First-principles data

Q: What does PBEsol give for a neutral vacancy on the silicon sublattice (site 3 of 3) in ZrSi3O8 in P3 (calculated in a cell of 36 atoms)?
A: The total spin magnetic moment of the cell is 2 Bohr magnetons and the highest spin moment of any atom is 0.374 Bohr magnetons.

Task: estimate the PBE0 result for a neutral vacancy on the nitrogen sublattice (site 2 of 2) in phenacite-type Ge3N4 (calculated in a cell of 28 atoms) (remark: doubtful).
Answer: total spin magnetic moment of the cell 0.250 Bohr magnetons and highest spin moment of any atom 0.036 Bohr magnetons

Q: What does LDA give for Ti substituting for Ga in monoclinic GaAlO3 in C2/m (16.7% Ti)?
A: The total spin magnetic moment of the cell is 0.958 Bohr magnetons and the highest spin moment of any atom is 0.938 Bohr magnetons.

Q: What does TPSS give for neutral selenium on the tungsten site in WMoSe4 in P-6m2 (calculated in a cell of 24 atoms) (remark: doubtful)?
A: The total spin magnetic moment of the cell is 0.125 Bohr magnetons and the highest spin moment of any atom is 0.067 Bohr magnetons.

Q: What does PBEsol give for copper replacing zinc in Mg2ZnO3 in P-3m1 (1 out of 9)?
A: The total spin magnetic moment of the cell is 1 Bohr magnetons and the highest spin moment of any atom is 0.617 Bohr magnetons.

Task: estimate the HSE06 result for a neutral vacancy on the germanium sublattice (site 3 of 3) in Ge3Si11 in Cm (calculated in a cell of 56 atoms).
Answer: total spin magnetic moment of the cell 0.001 Bohr magnetons and highest spin moment of any atom 0.000 Bohr magnetons

Q: What does PBE+D3 give for boron replacing silicon (next to 4 N) in La2Si3N4O3 in P-421m (16.7% B substitution)?
A: The total spin magnetic moment of the cell is 0.944 Bohr magnetons and the highest spin moment of any atom is 0.172 Bohr magnetons.

Q: What does r²SCAN+rVV10 give for gallium replacing tungsten (site 3 of 4) in W4S7Se in Pm (12.5% Ga substitution) (remark: doubtful)?
A: The total spin magnetic moment of the cell is 0.000 Bohr magnetons and the highest spin moment of any atom is 0.000 Bohr magnetons.

Task: estimate the r²SCAN+rVV10 result for a neutral Cr-on-Ca antisite in CaCrO4 in I41/amd (36-atom cell).
Answer: total spin magnetic moment of the cell 4 Bohr magnetons and highest spin moment of any atom 2.672 Bohr magnetons

Q: What does LDA give for a neutral vacancy on the nitrogen sublattice (next to 4 B) in AlB3N4 in Amm2 (calculated in a cell of 48 atoms)?
A: The total spin magnetic moment of the cell is 1 Bohr magnetons and the highest spin moment of any atom is 0.432 Bohr magnetons.

Task: estimate the PBE result for a neutral vacancy on the nitrogen sublattice in willemite-II Si3N4 (calculated in a cell of 28 atoms).
Answer: total spin magnetic moment of the cell 1 Bohr magnetons and highest spin moment of any atom 0.105 Bohr magnetons

Q: What does PBE0 give for silver replacing zinc (site 1 of 3) in Mg2CdZn3O6 in P3m1 (1 out of 9) (remark: doubtful)?
A: The total spin magnetic moment of the cell is 0.000 Bohr magnetons and the highest spin moment of any atom is 0.063 Bohr magnetons.

Task: estimate the PBE result for phosphorus replacing oxygen (site 4 of 4) in MgZnW2O8 in P2 (1 out of 16).
Answer: total spin magnetic moment of the cell 1 Bohr magnetons

Q: What does PBE give for Ta substituting for W (site 1 of 2) in W3MoS8 in P-6m2 (16.7% Ta) (remark: doubtful)?
A: The total spin magnetic moment of the cell is 0.066 Bohr magnetons and the highest spin moment of any atom is 0.062 Bohr magnetons.

Q: What does PW91 give for a neutral Si vacancy in SnSiO4 in C2221 (24-atom cell)?
A: The total spin magnetic moment of the cell is 4 Bohr magnetons and the highest spin moment of any atom is 1.048 Bohr magnetons.

Task: estimate the PBE result for Hg substituting for Ga in GaAlN2 in Pmc21 (1 in 8).
Answer: total spin magnetic moment of the cell 1 Bohr magnetons and highest spin moment of any atom 0.176 Bohr magnetons